Simulation summary

1. tetragonal ScRuAl$_{5}$ (space group P4/mmm), Pt$_\text{Ru}$, 1/4 substitution: PBEsol+DMFT maximum long-time d-shell magnetic moment in the paramagnetic phase 0.057 Bohr magnetons, largest instantaneous d-shell moment m$_{inst}$ 1.345 Bohr magnetons
2. trigonal HfZr$_{2}$TiN$_{4}$ (space group P3m1): PBEsol+DMFT maximum long-time d-shell magnetic moment in the paramagnetic phase 0.074 Bohr magnetons, largest instantaneous d-shell moment m$_{inst}$ 1.394 Bohr magnetons
3. FePd2Cu (space group P4/mmm): PBEsol+DMFT maximum long-time d-shell magnetic moment in the paramagnetic phase 2.820 Bohr magnetons, largest instantaneous d-shell moment m$_{inst}$ 2.952 Bohr magnetons
4. Fe5Co4 (space group I4/mmm): PBEsol+DMFT maximum long-time d-shell magnetic moment in the paramagnetic phase 2.162 Bohr magnetons, largest instantaneous d-shell moment m$_{inst}$ 2.534 Bohr magnetons
5. tetragonal Mn$_{2}$CoAl (space group P4mm): PBEsol+DMFT maximum long-time d-shell magnetic moment in the paramagnetic phase 3.389 Bohr magnetons, largest instantaneous d-shell moment m$_{inst}$ 3.586 Bohr magnetons
6. L10 CoNi (110) surface (space group P4/mmm), t$_{film}$ = 5.1 Å: PBEsol+DMFT maximum long-time d-shell magnetic moment in the paramagnetic phase 1.687 Bohr magnetons, largest instantaneous d-shell moment m$_{inst}$ 1.890 Bohr magnetons
7. L12 Fe$_{3}$Ge, Cd$_\text{Fe}$, 1/24 substitution: PBEsol+DMFT maximum long-time d-shell magnetic moment in the paramagnetic phase 1.663 Bohr magnetons, largest instantaneous d-shell moment m$_{inst}$ 2.248 Bohr magnetons
8. orthorhombic NaLuRhSb (space group Imm2): PBEsol+DMFT maximum long-time d-shell magnetic moment in the paramagnetic phase 0.000 Bohr magnetons, largest instantaneous d-shell moment m$_{inst}$ 1.130 Bohr magnetons
9. monoclinic Fe$_{2}$Ni$_{5}$ (100) surface (space group C2/c), t$_{film}$ = 10.9 Å: PBEsol+DMFT maximum long-time d-shell magnetic moment in the paramagnetic phase 2.464 Bohr magnetons, largest instantaneous d-shell moment m$_{inst}$ 2.712 Bohr magnetons
10. tetragonal Y$_{2}$Pt$_{2}$Sn (space group P4/mbm), Ni$_\text{Pt}$, 1/12 substitution: PBEsol+DMFT maximum long-time d-shell magnetic moment in the paramagnetic phase 0.052 Bohr magnetons, largest instantaneous d-shell moment m$_{inst}$ 0.975 Bohr magnetons
11. tetragonal ErMn$_{2}$Si$_{2}$ (space group I4/mmm): PBEsol+DMFT maximum long-time d-shell magnetic moment in the paramagnetic phase 1.805 Bohr magnetons, largest instantaneous d-shell moment m$_{inst}$ 2.529 Bohr magnetons
12. TaMoIr2Co4 (space group Amm2): PBEsol+DMFT maximum long-time d-shell magnetic moment in the paramagnetic phase 0.333 Bohr magnetons, largest instantaneous d-shell moment m$_{inst}$ 1.772 Bohr magnetons